Calculated properties

1. TaGaBaK$_{2}$N$_{4}$ in Pnna, No. 52: DFT-PBEsol E$_{f}$ -0.64 eV atom⁻¹